At the DFT (PBE) level, monoclinic ordered CaBe₂As₁.₅P₀.₅ (space group #8) shows a volumetric mass density of 3.564 g/cm³, an average nearest-neighbor distance of 2.410 Å, a lattice parameter a of 15.07 Å, a b of 3.847 Å, a unit-cell parameter c of 6.662 Å and a ∠(a, c) of the conventional cell of 116.2 deg.